Computed values

Task: estimate the RPBE on r²SCAN geometries result for amorphous TaC with one added Si atom (largest-void insertion with ionic relaxation, mean of the per-site values) (remark: the same calculation in r2SCAN missed its lab check; a learned potential made the glass; the glass settled further at some sites; an estimate, as the glass settled further at some sites; single hops understate the barrier to diffusion).
Answer: transition-state solution energy for the easiest hop, relative to bulk silicon 1.69 eV

Q: What does RPBE on r²SCAN geometries give for amorphous Ti37Al27C36 with one added Cu atom (largest-void insertion with ionic relaxation, mean of the per-site values) (remark: the same calculation in r2SCAN missed its lab check; a learned potential made the glass; an estimate, as the glass settled further at some sites; other atoms move most in some hops; single hops understate the barrier to diffusion)?
A: The transition-state solution energy for the easiest hop, relative to bulk copper is 0.92 eV.

Q: What does r2SCAN give for amorphous Ta2N with one added B atom (largest-void insertion with ionic relaxation, mean of the per-site values) (remark: this method missed its lab check; a learned potential made the glass; some hops end in hardly any well; an estimate, as the glass settled further at some sites; single hops understate the barrier to diffusion)?
A: The transition-state solution energy for the easiest hop, relative to bulk boron is 0.84 eV.

Task: estimate the r2SCAN result for amorphous Ti37Al27C36 with one added Ru atom (largest-void insertion with ionic relaxation, mean of the per-site values) (remark: this method missed its lab check; a learned potential made the glass; the glass settled further at some sites; single hops understate the barrier to diffusion).
Answer: transition-state solution energy for the easiest hop, relative to bulk ruthenium 0.04 eV

Q: What does r2SCAN give for amorphous MoN with one added K atom (largest-void insertion with ionic relaxation, mean of the per-site values) (remark: this method missed its lab check; a learned potential made the glass; other atoms move most in some hops; the glass settled further at some sites; an estimate, as the glass settled further at some sites; single hops understate the barrier to diffusion)?
A: The transition-state solution energy for the easiest hop, relative to bulk potassium is 3.93 eV.

Q: What does PBEsol on r²SCAN geometries give for amorphous Ru46W28N26 with one added Zn atom (largest-void insertion with ionic relaxation, mean of the per-site values) (remark: the same calculation in r2SCAN missed its lab check; a learned potential made the glass; the glass settled further at some sites; an estimate, as the glass settled further at some sites; single hops understate the barrier to diffusion)?
A: The transition-state solution energy for the easiest hop, relative to bulk zinc is 1.41 eV.

Task: estimate the RPBE on r²SCAN geometries result for amorphous Ti35Al15N50 with one added La atom (largest-void insertion with ionic relaxation, mean of the per-site values) (remark: the same calculation in r2SCAN missed its lab check; a learned potential made the glass; an estimate, as the glass settled further at some sites; single hops understate the barrier to diffusion).
Answer: transition-state solution energy for the easiest hop, relative to bulk lanthanum 1.87 eV

Q: What does RPBE on r²SCAN geometries give for amorphous Ta39Al14N47 with one added Cu atom (largest-void insertion with ionic relaxation, mean of the per-site values) (remark: the same calculation in r2SCAN missed its lab check; a learned potential made the glass; an estimate, as the glass settled further at some sites; single hops understate the barrier to diffusion)?
A: The transition-state solution energy for the easiest hop, relative to bulk copper is 2.58 eV.

Task: estimate the RPBE on r²SCAN geometries result for amorphous Cu50Zr50 with one added In atom (largest-void insertion with ionic relaxation, mean of the per-site values) (remark: not checked against measurements; a learned potential made the glass; some hops don't start from their lowest state; some hops end in hardly any well).
Answer: transition-state solution energy for the easiest hop, relative to bulk indium 1.03 eV